Q: What does r²SCAN give for tetragonal MgGe$_3$P$_2$ (100) (I$\bar{4}$m2)?
A: The surface energy per unit area is 0.88 J/m^2.

Task: estimate the r²SCAN result for Ba3Sr3Au4Al4O10 (R3) (temperature: 300).
Answer: largest principal value of the lattice thermal conductivity tensor at 300 K calculated with the r²SCAN functional 0.92 W m⁻¹ K⁻¹, isotope-pure κ$_{ph}$ at T = 300 K, averaged over directions (BTE, r2SCAN) 0.83 W m⁻¹ K⁻¹, 4-phonon to total scattering rate ratio for heat-carrying modes (phonon BTE, r2SCAN, 300 K) 8.0 %, Λ$_{50}$ at 300 K (phonon BTE, r2SCAN) 3.3 nm, lattice thermal conductivity κ$_a$ at 300 K from r2SCAN BTE calculations 0.78 W m⁻¹ K⁻¹ and κ$_{lat}$,b (300 K, BTE, r2SCAN) 0.78 W m⁻¹ K⁻¹

Q: What does r²SCAN give for Ti2TaGaH (P4/mmm)?
A: The atomic volume is 13.5 Å³ per atom.

Task: estimate the r²SCAN result for tetragonal Sn$_2$Ir$_2$Ba (P4/nmm).
Answer: atomic volume 23.3 Å³ per atom

Q: What does r²SCAN give for the (210) surface of ThCoBi (F-43m) (no spin)?
A: The surface energy per unit area is 1.13 J/m^2.

Q: What does r²SCAN, of the electrons alone, at long wavelengths give for monoclinic W$_4$Nb$_3$ZrMgLi$_3$O$_{24}$ (P2)?
A: The optical birefringence is 0.210 and the index of refraction (n) is 2.123.

Task: estimate the r²SCAN+U result for monoclinic WVYLiO$_6$ (P2$_1$).
Answer: largest atomic magnetic moment 2.06 μ_B, magnetisation μ$_{0M}$ 0.00 T and min(E$_{non}$-FM) − E$_{FM}$ -6 meV per magnetic atom

Task: estimate the PBEsol result for TaGeAs (P4/nmm).
Answer: theoretical density 10.95 g/cm3, E$_{compound}$ − E$_{competing}$ phases -1 meV per atom and N(E$_F$) 0.28 per eV per atom

Task: estimate the r²SCAN result for monoclinic RhAlO$_3$ (C2/m).
Answer: G 79 GPa and Young modulus 210 GPa

Task: estimate the linear response in r²SCAN result for ScHf5N5 (C2/m).
Answer: λ$_e$-ph 0.53

Task: estimate the Boltzmann equation in r²SCAN result for La3Sc2Ga3O12 (Ia-3d) (temperature: 300).
Answer: mean κ$_{lat}$ at T = 300 K obtained by solving the phonon Boltzmann equation with r2SCAN force constants 6.78 W m⁻¹ K⁻¹, smallest principal value of the lattice thermal conductivity tensor at 300 K calculated with the r²SCAN functional 6.80 W m⁻¹ K⁻¹, κ$_L$,max/κ$_L$,min at 300 K (r2SCAN, BTE) 1.00, mean relative phonon linewidth at 300 K (BTE, r2SCAN) 1.49 % and off-diagonal fraction κ$_{OD}$/κ$_L$ at 300 K (BTE, r2SCAN) 11.39 %

Task: estimate the r²SCAN result for rhombohedral Ti$_3$SbB$_3$O$_{13}$ (R3).
Answer: atomic volume 10.0 Å³ per atom

Task: estimate the r²SCAN+rVV10 result for rhombohedral ordered Mg$_{0.5}$Cd$_{0.5}$Se$_2$ (R$\bar{3}$).
Answer: total magnetic moment per atom 0.00 μ_B/atom

Task: estimate the r²SCAN result for Ca4Tm9H4O8F15 (P21/m) (remark: 4f moments left out).
Answer: total magnetic moment per atom 0.00 μ_B/atom

Q: What does r²SCAN+rVV10 give for rhombohedral ScAuTe$_2$ (R$\bar{3}$m) (without spin polarization)?
A: The formation energy from the elements is -0.78 eV atom⁻¹.

Task: estimate the r²SCAN result for monoclinic AlSrLiSb$_2$ (P2/m).
Answer: formation energy from the elements -0.81 eV atom⁻¹